DFT results

| Crystal | System | Functional | Remark | Isotropic hf interaction constant a of ⁶⁹Ga [MHz] | b(⁶⁹Ga) (axial hf term, A∥ = a + 2b) [MHz] |
|---|---|---|---|---|---|
| GaN | Ge_Ga–Fe_Ga center, charge +1, spin 5/2, about Cs symmetry, nucleus: Ga with 4 N at 1.95 Å, 3.19 Å from the atom with the most spin | hybrid DFT (HSE06) | the isotropic part lacks core polarization | 5.27 | 1.14 |